Simulation summary

When imidazole adsorbed on amorphous SiO2 with 4.1 F per nm² (non-dissociative adsorption, θ = 0.69 nm⁻²) is calculated with r2SCAN+rVV10 (remark: distant slab atoms move, so it may depend on the cell's size; one small patch, and a learned potential made the glass; the surface is metastable, as it has a lower form), the deformation energy of the substrate is 2.33 eV, the adsorbate strain energy (distortion/interaction analysis) is 0.07 eV, the interaction energy of the deformed adsorbate and surface is -3.57 eV and the nonlocal vdW term of the adsorption energy is -0.37 eV.